Computed values

a-In–Ga–Zn–O with cation ratio In:Ga:Zn = 5:1:3, Zn atom (neighbours O at 1.87, 2.02 and 2.31 Å; H at 1.60 Å; nearest metal Zn at 2.88 Å; 1.6 Å from the defect) at an O vacancy holding one H (charge +1; as H on metal; the missing O was bonded to 3 In and 1 Zn; nearest metals Zn at 1.8 Å, In at 2.2 Å, In at 2.3 Å, In at 2.5 Å and In at 3.6 Å)
functional: HSE06 on r²SCAN geometries
remark: such values missed their lab check; a learned potential made the glass
quadrupole coupling C_Q of ⁶⁷Zn: 39.0 MHz
field-gradient asymmetry η: 0.73

Ga,Ta-codoped polar orthorhombic HfO2 (Pca2₁) with 12.5% Ga and 12.5% Ta on the cation sites, 0 GPa, one Hf24Ga4Ta4O64 quasirandom supercell, spatially uniform +P to −P switching, tetragonal pathway
functional: r²SCAN+rVV10
remark: the tetragonal structure is distorted
volume per cation site (at the transition state): 33.11 Å³
calculated band gap (at the transition state): 4.29 eV

MoCl5 on Ru(0001) with every fcc hollow filled by H, intact molecule, surface coverage 0.99 nm^-2
functional: r²SCAN+rVV10
shortest bond from adsorbate Cl to surface Ru: 3.00 Å
largest change in Mo-Cl bond length on adsorption: 0.119 Å

aqueous conversion of [Fe(H3SiO4)2(H2O)4]⁺ (octahedral, sextet, ligand bound by 2 O, protonated at O ×6) to [Fe(H3SiO4)2(H2O)3]⁺ (trigonal bipyramidal, sextet, ligand bound by 2 O, protonated at O ×6), balanced by liquid water; ligand, in any protonation state: silicate
functional: LC-ωPBE-D3(BJ)/SMD//B3LYP-D4 with no outer waters
remark: not checked against measurements
standard Gibbs energy change at 25 °C: -1.1 kJ/mol